formula & symmetry & case & functional & remark & result \\
\hline
monoclinic hafnium dioxide & - & S at the O position complexed with S at the O position, charge 0, on the O site with 3 Hf at 2.04 to 2.14 Å, atom: S with 5 Hf at 2.39 to 3.25 Å, 7 O at 2.72 to 3.02 Å and 1 S at 2.92 Å, part of the defect & PBEsol ΔSCF on r²SCAN geometries & such values missed their lab check, which had only other elements & S 2p binding energy minus that of sulfur substituting for oxygen in charge state 0 0.08 eV \\
CuAu-I ordered In0.5Ga0.5As & - & S at the As position complexed with Be at the Ga position, In and Ga in alternate (001) planes (the real alloy is mostly random), charge 0, atom: S with 1 Be at 2.31 Å, 1 Ga at 2.51 Å and 2 In at 2.64 Å, part of the defect & r²SCAN ΔSCF & such values missed their lab check, which had only other elements; one k-point can split like atoms by about 0.3 eV & S 2p binding energy minus that of sulfur substituting for arsenic in charge state +1 -0.24 eV; initial-state term of ΔEB(S 2p) (reference: S on the As site, defect charge +1) -0.32 eV; final-state relaxation contribution to the S 2p BE shift (reference: S on the As sublattice at charge +1) 0.08 eV \\
germanium (Ge) & - & substitutional S atom complexed with a substitutional P atom, at the measured lattice, charge +1, atom: S with 3 Ge at 2.37 Å, part of the defect & HSE06 ΔSCF on r²SCAN geometries & such values missed their lab check, which had only other elements; one k-point can split like atoms by about 0.3 eV & S 2p binding energy minus that of sulfur substituting for germanium in charge state 0 0.25 eV \\
zinc-blende ZnS & F-43m & Ag on Zn's site next to Al on Zn's site, charge 0, atom: S with 1 Al at 2.23 Å, 2 Zn at 2.34 Å and 1 Ag at 2.51 Å, 2.2 Å from the defect & HSE06 ΔSCF on r²SCAN geometries & such values missed their lab check, which had only other elements & S 2p core-level shift (CLS) referenced to the ideal bulk crystal 0.06 eV \\
cubic diamond (carbon) & - & substitutional S atom complexed with a substitutional S atom, charge +2, atom: S with 3 C at 1.66 Å and 1 S at 2.22 Å, part of the defect & HSE06 ΔSCF on r²SCAN geometries & such values missed their lab check, which had only other elements; one k-point can split like atoms by about 0.3 eV & S 2p binding energy minus that of sulfur substituting for carbon in charge state +2 -3.49 eV \\
gallium(III) nitride (GaN) & - & S at the N position complexed with Cd at the Ga position, charge 0, atom: S with 3 Ga at 2.22 to 2.23 Å and 1 Cd at 2.42 Å, part of the defect & PBEsol ΔSCF on r²SCAN geometries & such values missed their lab check, which had only other elements & S 2p binding energy minus that of sulfur substituting for nitrogen in charge state +1 -0.72 eV \\